individual niobium adatom on the surface of monolayer 1T-ZrS2
functional: transition-state theory on HSE06//r²SCAN+rVV10 with r²SCAN+rVV10's prefactor
remark: the same calculation in r2SCAN+rVV10 missed its lab check on barriers; the program warned about an electronic state; may depend on the cell and k-mesh
surface-diffusion hop rate per path, lowest-barrier direction, 25 °C: 2.3e-12 s⁻¹
surface-diffusion hop rate per path, lowest-barrier direction, 100 °C: 1.9e-07 s⁻¹
surface-diffusion hop rate per path, lowest-barrier direction, 250 °C: 0.074 s⁻¹
surface-diffusion hop rate per path, lowest-barrier direction, 400 °C: 94 s⁻¹

a single Zr adatom on Ir(111)
functional: transition-state theory on r²SCAN+rVV10
remark: this method missed its lab check on barriers
surface-diffusion hop rate per path, lowest-barrier direction, 25 °C: 390000 s⁻¹
surface-diffusion hop rate per path, lowest-barrier direction, 100 °C: 9.1e+06 s⁻¹
surface-diffusion hop rate per path, lowest-barrier direction, 250 °C: 3.3e+08 s⁻¹
surface-diffusion hop rate per path, lowest-barrier direction, 400 °C: 2.5e+09 s⁻¹

individual H atom on the (0001) surface of Mg
functional: transition-state theory on r²SCAN+rVV10
remark: this method missed its lab check on barriers
surface-diffusion hop rate per path, lowest-barrier direction, 25 °C: 3.8e+09 s⁻¹
surface-diffusion hop rate per path, lowest-barrier direction, 100 °C: 2e+10 s⁻¹
surface-diffusion hop rate per path, lowest-barrier direction, 250 °C: 1.3e+11 s⁻¹
surface-diffusion hop rate per path, lowest-barrier direction, 400 °C: 3.8e+11 s⁻¹

lone Mn adatom on 1.5% biaxially compressed Rh(111)
functional: transition-state theory on r²SCAN+rVV10 with PBEsol's prefactor
remark: not checked against measurements; the slab's magnetism may be an artefact
surface-diffusion hop rate per path, lowest-barrier direction, 25 °C: 3.5e+10 s⁻¹
surface-diffusion hop rate per path, lowest-barrier direction, 100 °C: 8e+10 s⁻¹

isolated Co atom on Pt(111) precovered with 1/4 monolayer of C
functional: transition-state theory on PBEsol with r²SCAN+rVV10's prefactor
remark: not checked against measurements; the added element's arrangement is assumed
surface-diffusion hop rate per path, lowest-barrier direction, 25 °C: 0.014 s⁻¹
surface-diffusion hop rate per path, lowest-barrier direction, 100 °C: 11 s⁻¹
surface-diffusion hop rate per path, lowest-barrier direction, 250 °C: 22000 s⁻¹
surface-diffusion hop rate per path, lowest-barrier direction, 400 °C: 1.5e+06 s⁻¹

individual Mg atom on the (100) surface of W
functional: transition-state theory on RPBE with r²SCAN+rVV10's prefactor
remark: the same calculation in r2SCAN+rVV10 missed its lab check on barriers
surface-diffusion hop rate per path, lowest-barrier direction, 25 °C: 38000 s⁻¹
surface-diffusion hop rate per path, lowest-barrier direction, 100 °C: 1.6e+06 s⁻¹
surface-diffusion hop rate per path, lowest-barrier direction, 250 °C: 1.2e+08 s⁻¹
surface-diffusion hop rate per path, lowest-barrier direction, 400 °C: 1.3e+09 s⁻¹

single Pb atom adsorbed on the pristine β-Mo2N(001) surface
functional: transition-state theory on rev-vdW-DF2
remark: the same calculation in r2SCAN+rVV10 missed its lab check on barriers
surface-diffusion hop rate per path, lowest-barrier direction, 25 °C: 0.052 s⁻¹
surface-diffusion hop rate per path, lowest-barrier direction, 100 °C: 29 s⁻¹
surface-diffusion hop rate per path, lowest-barrier direction, 250 °C: 38000 s⁻¹
surface-diffusion hop rate per path, lowest-barrier direction, 400 °C: 2e+06 s⁻¹

individual Sn atom on the (100) surface of Ta
functional: transition-state theory on r²SCAN+rVV10
remark: this method missed its lab check on barriers
surface-diffusion hop rate per path, lowest-barrier direction, 25 °C: 9.5e-18 s⁻¹
surface-diffusion hop rate per path, lowest-barrier direction, 100 °C: 8.4e-12 s⁻¹
surface-diffusion hop rate per path, lowest-barrier direction, 250 °C: 5.1e-05 s⁻¹
surface-diffusion hop rate per path, lowest-barrier direction, 400 °C: 0.29 s⁻¹

a single W adatom on Cu(111) with Si in a quarter of its top layer
functional: transition-state theory on RPBE with r²SCAN+rVV10's prefactor
remark: not checked against measurements; functionals disagree on its spin; the added element's arrangement is assumed
surface-diffusion hop rate per path, lowest-barrier direction, 25 °C: 4.4e-06 s⁻¹
surface-diffusion hop rate per path, lowest-barrier direction, 100 °C: 0.019 s⁻¹
surface-diffusion hop rate per path, lowest-barrier direction, 250 °C: 280 s⁻¹
surface-diffusion hop rate per path, lowest-barrier direction, 400 °C: 56000 s⁻¹

lone Al adatom on an Ga-doped Al(111) surface (1/4 of top-layer sites substituted)
functional: transition-state theory on RPBE with r²SCAN+rVV10's prefactor
remark: not checked against measurements; the added element's arrangement is assumed
surface-diffusion hop rate per path, lowest-barrier direction, 25 °C: 3.4e+10 s⁻¹
surface-diffusion hop rate per path, lowest-barrier direction, 100 °C: 8.4e+10 s⁻¹

Co monomer on Ru(0001) with a quarter of the first-layer atoms replaced by Pd
functional: transition-state theory on r²SCAN+rVV10
remark: not checked against measurements; the added element's arrangement is assumed
surface-diffusion hop rate per path, lowest-barrier direction, 25 °C: 13000 s⁻¹
surface-diffusion hop rate per path, lowest-barrier direction, 100 °C: 620000 s⁻¹
surface-diffusion hop rate per path, lowest-barrier direction, 250 °C: 5e+07 s⁻¹
surface-diffusion hop rate per path, lowest-barrier direction, 400 °C: 5.8e+08 s⁻¹

individual C atom on the (100) surface of Nb
functional: transition-state theory on r²SCAN+rVV10
remark: this method missed its lab check on barriers
surface-diffusion hop rate per path, lowest-barrier direction, 25 °C: 1.6e-19 s⁻¹
surface-diffusion hop rate per path, lowest-barrier direction, 100 °C: 4e-13 s⁻¹
surface-diffusion hop rate per path, lowest-barrier direction, 250 °C: 8.3e-06 s⁻¹
surface-diffusion hop rate per path, lowest-barrier direction, 400 °C: 0.095 s⁻¹

a single Ni adatom on Pd(100)
functional: transition-state theory on RPBE with PBEsol's prefactor
remark: the same calculation in r2SCAN+rVV10 missed its lab check on barriers; the slab's magnetism may be an artefact
surface-diffusion hop rate per path, lowest-barrier direction, 25 °C: 0.043 s⁻¹
surface-diffusion hop rate per path, lowest-barrier direction, 100 °C: 27 s⁻¹
surface-diffusion hop rate per path, lowest-barrier direction, 250 °C: 43000 s⁻¹
surface-diffusion hop rate per path, lowest-barrier direction, 400 °C: 2.5e+06 s⁻¹

isolated Mo atom on a WSe2 monolayer under 1.5% in-plane biaxial tensile strain
functional: transition-state theory on HSE06//r²SCAN+rVV10 with r²SCAN+rVV10's prefactor
remark: the same calculation in r2SCAN+rVV10 missed its lab check on barriers; only a scale, as the barrier is under 3 kT
surface-diffusion hop rate per path, lowest-barrier direction, 25 °C: 4.2e+11 s⁻¹
surface-diffusion hop rate per path, lowest-barrier direction, 100 °C: 5.5e+11 s⁻¹
surface-diffusion hop rate per path, lowest-barrier direction, 250 °C: 7.5e+11 s⁻¹
surface-diffusion hop rate per path, lowest-barrier direction, 400 °C: 8.9e+11 s⁻¹

single Al adatom on bare CoSi2(111), ending in a Si-Co-Si trilayer
functional: transition-state theory on r²SCAN+rVV10
remark: this method missed its lab check on barriers
surface-diffusion hop rate per path, lowest-barrier direction, 25 °C: 2.7e-06 s⁻¹
surface-diffusion hop rate per path, lowest-barrier direction, 100 °C: 0.015 s⁻¹
surface-diffusion hop rate per path, lowest-barrier direction, 250 °C: 270 s⁻¹
surface-diffusion hop rate per path, lowest-barrier direction, 400 °C: 61000 s⁻¹

a single P adatom on Ag(111)
functional: transition-state theory on r²SCAN+rVV10
remark: this method missed its lab check on barriers
surface-diffusion hop rate per path, lowest-barrier direction, 25 °C: 3.1e+10 s⁻¹
surface-diffusion hop rate per path, lowest-barrier direction, 100 °C: 8.4e+10 s⁻¹

isolated Hf adatom on the bare ZrN(100) surface
functional: transition-state theory on r²SCAN+rVV10
remark: this method missed its lab check on barriers; the program warned about an electronic state
surface-diffusion hop rate per path, lowest-barrier direction, 25 °C: 8.5e-07 s⁻¹
surface-diffusion hop rate per path, lowest-barrier direction, 100 °C: 0.0040 s⁻¹
surface-diffusion hop rate per path, lowest-barrier direction, 250 °C: 60 s⁻¹
surface-diffusion hop rate per path, lowest-barrier direction, 400 °C: 12000 s⁻¹

individual silicon adatom on the surface of monolayer 1T-PtS2
functional: transition-state theory on PBEsol with r²SCAN+rVV10's prefactor
remark: the same calculation in r2SCAN+rVV10 missed its lab check on barriers
surface-diffusion hop rate per path, lowest-barrier direction, 25 °C: 7.9e+07 s⁻¹
surface-diffusion hop rate per path, lowest-barrier direction, 100 °C: 7e+08 s⁻¹
surface-diffusion hop rate per path, lowest-barrier direction, 250 °C: 8.6e+09 s⁻¹
surface-diffusion hop rate per path, lowest-barrier direction, 400 °C: 3.5e+10 s⁻¹

individual platinum adatom on the surface of monolayer 1T-SnS2
functional: transition-state theory on PBEsol with r²SCAN+rVV10's prefactor
remark: the same calculation in r2SCAN+rVV10 missed its lab check on barriers
surface-diffusion hop rate per path, lowest-barrier direction, 25 °C: 9.4e-17 s⁻¹
surface-diffusion hop rate per path, lowest-barrier direction, 100 °C: 5.7e-11 s⁻¹
surface-diffusion hop rate per path, lowest-barrier direction, 250 °C: 0.00023 s⁻¹
surface-diffusion hop rate per path, lowest-barrier direction, 400 °C: 1.0 s⁻¹

individual chlorine adatom on the surface of monolayer 1T-HfS2
functional: transition-state theory on HSE06//r²SCAN+rVV10
remark: the same calculation in r2SCAN+rVV10 missed its lab check on barriers; the prefactor is assumed, and may be tenfold off
surface-diffusion hop rate per path, lowest-barrier direction, 25 °C: 2.1e+09 s⁻¹
surface-diffusion hop rate per path, lowest-barrier direction, 100 °C: 1.3e+10 s⁻¹
surface-diffusion hop rate per path, lowest-barrier direction, 250 °C: 1.2e+11 s⁻¹
surface-diffusion hop rate per path, lowest-barrier direction, 400 °C: 4.1e+11 s⁻¹

one Al atom adsorbed on Si(111) with each topmost Si atom capped by a single F
functional: transition-state theory on rev-vdW-DF2 with r²SCAN+rVV10's prefactor
remark: the same calculation in r2SCAN+rVV10 missed its lab check on barriers; an idealized termination; only a scale, as the barrier is under 3 kT
surface-diffusion hop rate per path, lowest-barrier direction, 25 °C: 8.2e+11 s⁻¹
surface-diffusion hop rate per path, lowest-barrier direction, 100 °C: 9.8e+11 s⁻¹
surface-diffusion hop rate per path, lowest-barrier direction, 250 °C: 1.2e+12 s⁻¹
surface-diffusion hop rate per path, lowest-barrier direction, 400 °C: 1.3e+12 s⁻¹

individual N atom on the (111) surface of Au
functional: transition-state theory on RPBE with r²SCAN+rVV10's prefactor
remark: the same calculation in r2SCAN+rVV10 missed its lab check on barriers
surface-diffusion hop rate per path, lowest-barrier direction, 25 °C: 830 s⁻¹
surface-diffusion hop rate per path, lowest-barrier direction, 100 °C: 88000 s⁻¹
surface-diffusion hop rate per path, lowest-barrier direction, 250 °C: 1.8e+07 s⁻¹
surface-diffusion hop rate per path, lowest-barrier direction, 400 °C: 3.4e+08 s⁻¹

isolated Cl adatom on the bare InP(110) surface
functional: transition-state theory on rev-vdW-DF2 with r²SCAN+rVV10's prefactor
remark: the same calculation in r2SCAN+rVV10 missed its lab check on barriers
surface-diffusion hop rate per path, lowest-barrier direction, 25 °C: 1.9e+08 s⁻¹
surface-diffusion hop rate per path, lowest-barrier direction, 100 °C: 1.2e+09 s⁻¹
surface-diffusion hop rate per path, lowest-barrier direction, 250 °C: 9.7e+09 s⁻¹
surface-diffusion hop rate per path, lowest-barrier direction, 400 °C: 3.1e+10 s⁻¹